First-principles data

At the GGA-PBEsol level, CsRbI2 in P4/mmm shows a volume of 43.7 Å³/atom.
In the lab, Ca2O4Si (larnite) shows a refractive index of 1.715 (at 589 nm, single tabulated value). According to HSE06+BSE, K2NiF4-type Ca2O4Si has a BSE refractive index at 589 nm of 1.965.
According to HLE17, GeMgN2 in No. 160 (remark: doubtful) has a hole conductivity effective mass (directional harmonic mean) of 0.614 m_0.
At the r²SCAN level, PtTa7 in No. 139 (remark: without LO-TO splitting) shows a highest phonon wavenumber at q = 0 (without LO–TO splitting) of 190 1/cm.